Computed values

1. monoclinic Y3CoSi3 (C2/m, No. 12): r²SCAN Bader volume averaged over Y sites 16.3 Å³, Bader volume averaged over Co sites 16.2 Å³, Bader volume averaged over Si sites 24.4 Å³
2. monoclinic C8H12Br4CuN6 (P2_1/c, No. 14): r2SCAN+rVV10 Bader volume averaged over Cu sites 12.2 Å³, Bader volume averaged over C sites 8.5 Å³, Bader volume averaged over N sites 14.1 Å³, Bader volume averaged over H sites 4.2 Å³, Bader volume averaged over Br sites 35.3 Å³
3. monoclinic Ti2O(PO4)2·H2O (P2_1, No. 4): r²SCAN mean Bader charge on titanium atoms 2.42 e, mean Bader charge on hydrogen atoms 0.64 e, mean Bader charge on phosphorus atoms 3.91 e, mean Bader charge on oxygen atoms -1.39 e
4. Pd3Au2Sn2 (C2/m): r²SCAN shortest Pd–Sn bond length 2.71 Å, shortest Au–Au distance 2.87 Å
5. Ca3Ag3SbAs2 (P-62m): r²SCAN modulus of rigidity 38.1 GPa, modulus of elasticity in tension 95.3 GPa, Poisson ratio 0.25, density 5.88 g/cc, B 63.3 GPa, universal anisotropic index 0.03
6. triclinic CrW3O12 (P1, No. 1): r²SCAN mean Bader charge on chromium atoms 2.28 e, mean Bader charge on tungsten atoms 3.15 e, mean Bader charge on oxygen atoms -0.98 e
7. CaNi4Ga8 (I4/mmm): r²SCAN dip position in the reflection spectrum 550 nm, reflectivity at the dip 49 %
8. cubic RbNbBr6 (F-43m, No. 216): HSE theoretical bandgap 2.21 eV
9. orthorhombic Sr2PdSn (Amm2, No. 38): r²SCAN mean atomic volume 32.2 Å³ per atom
10. C8H16MnN8O6 (P21/c): r2SCAN+rVV10 shifted to the HSE06 gap photon energy at which the direct absorption coefficient reaches 1 μm⁻¹ 5.28 eV, theoretical energy difference ΔE (absorption onset minus band gap) 1.23 eV, photon energy at which the direct absorption coefficient reaches 10 μm⁻¹ 5.31 eV, direct optical absorption coefficient α at λ = 589 nm 0.00 per μm, limiting efficiency of a 0.5-micrometre-thick solar cell based on the direct absorption spectrum 0.0 %
11. monoclinic Y4RhSeS2 (P2/m, No. 10): r²SCAN ΔH_f -1.81 eV per atom
12. orthorhombic CaRu2Al10 (Cmcm, No. 63): r²SCAN reflectance at 450 nm 59 %, reflectance at 550 nm 59 %, reflectance at 633 nm 55 %, reflectance at 650 nm 55 %
13. Ca2NiSbO6 (P21/m): HSE maximum absolute local magnetic moment on Ni (atomic-sphere integration) 1.15 Bohr magnetons, maximum absolute local magnetic moment on O (atomic-sphere integration) 0.21 Bohr magnetons
14. triclinic C12H20CoN2O12 (P-1, No. 2): r2SCAN+U+rVV10 modulus of rigidity 7.5 GPa, modulus of elasticity in tension 20.4 GPa, Poisson ratio 0.36, density 1.82 g/cc, B 19.0 GPa, universal anisotropic index 6.2
15. Cd(OH)2 (Cm): r²SCAN shortest O–H bond length 0.96 Å, shortest Cd–O bond length 2.25 Å
16. BiCuPdSe3 (P212121): r²SCAN ΔH_f -0.37 eV per atom
17. CsCl-type PrZn: r²SCAN B_0 55 GPa
18. Rb2AuI5 (I4mm): r2SCAN+rVV10 shortest Au–I bond length 2.69 Å, shortest Rb–I bond length 3.80 Å
19. NaAc2WO6 (R-3): r2SCAN+U mean Bader charge on sodium atoms 0.86 e, mean Bader charge on actinium atoms 2.28 e, mean Bader charge on tungsten atoms 2.82 e, mean Bader charge on oxygen atoms -1.37 e
20. orthorhombic Mg5Pd2Sn2 (Cmce, No. 64): r²SCAN principal component of the electric field gradient at the palladium site 5.45 ×10²¹ V/m², η_Q(Pd) 0.20, absolute value of the nuclear quadrupole coupling constant of palladium 87.0 MHz, highest pure quadrupole resonance frequency of palladium 25.9 MHz, principal component of the electric field gradient at the tin site -15.1 ×10²¹ V/m², η_Q(Sn) 0.31
21. tetragonal arsenic pentafluoride (I4/m, No. 87): HSE theoretical bandgap 6.72 eV
22. hexagonal Gd6NiTe2 (P-62m, No. 189): r2SCAN+rVV10 ħω_p 2.25 eV, RMS Fermi velocity 2.86 ×10⁵ m/s, figure of merit ρ_0λ 30.8 ×10⁻¹⁶ Ω m², min. plasma freq. 1.12 eV, maximum plasma energy ħω_p 3.56 eV, product of bulk resistivity and mean free path (ρ_0λ) along the optimal axis 13.1 ×10⁻¹⁶ Ω m²
23. monoclinic Rb2PrPmSe4 (P2/m, No. 10): r2SCAN+rVV10 Bader volume averaged over Rb sites 28.6 Å³, Bader volume averaged over Pr sites 20.9 Å³, Bader volume averaged over Pm sites 19.6 Å³, Bader volume averaged over Se sites 40.0 Å³
24. SbH (C2/m): r2SCAN shifted to the HSE06 gap+SOC refractive index along c* at a wavelength of 589 nm 2.42, refractive index at 589 nm for light polarized along b 4.02, a-axis refractive index at 589 nm 4.05
25. Ta3Be2 (P4/mbm): r²SCAN ΔH_f -0.20 eV per atom
26. monoclinic Ca2FeVO6 (P2_1/c, No. 14): r2SCAN+U mean atomic volume 10.9 Å³ per atom
27. monoclinic Ta2VS6 (C2/m, No. 12): r2SCAN+rVV10 principal component of the electric field gradient at the tantalum site -11.8 ×10²¹ V/m², η_Q(Ta) 0.06, absolute value of the nuclear quadrupole coupling constant of tantalum 907 MHz, highest pure quadrupole resonance frequency of tantalum 194 MHz, principal component of the electric field gradient at the vanadium site -2.68 ×10²¹ V/m², η_Q(V) 0.02
28. tetragonal SrLa2Te4 (I-42d, No. 122): r2SCAN+rVV10 shifted to the HSE06 gap theoretical energy difference ΔE (absorption onset minus band gap) 0.24 eV, photon energy at which the direct absorption coefficient reaches 10 μm⁻¹ 2.45 eV, direct optical absorption coefficient α at λ = 589 nm 0.68 per μm, limiting efficiency of a 0.5-micrometre-thick solar cell based on the direct absorption spectrum 18.7 %
29. RhTa3S6 (P6322): r²SCAN mean ε2 over 800–2500 nm (interband only, no Drude term) 16
30. monoclinic C2H8Cl5Hg2N (P2_1/c, No. 14): r2SCAN+rVV10 electron density-of-states effective mass 0.76 m0, 300 K effective density of conduction-band states N_C 1.7e+19 per cm³, ΔE to next CB 0.29 eV, hole eff. mass 3.0 m0, m*_DOS,h 3.8 m0, effective DOS N_v (T = 300 K) 1.8e+20 per cm³
31. monoclinic Rb3TlO3 (C2/m, No. 12): HSE theoretical bandgap 2.74 eV
32. ZrO2 (Pnma): r2SCAN shifted to the HSE06 gap a-axis refractive index at 589 nm 2.11, refractive index at 589 nm for light polarized along b 2.14, n_c(589 nm) 2.13 [experiment: ZrO2 (phase not stated): refractive index 2.19 (average index), refractive index 2.17]